| crystal | space group | case | functional | remark | defect formation energy [eV] |
|---|---|---|---|---|---|
| CuSiY | P4/nmm | neutral Si-site vacancy (V(Si)), 24-atom supercell, referenced to the pure elements | HSE06 hybrid DFT | doubtful: it includes the strain energy of another functional's geometry | 3.0 |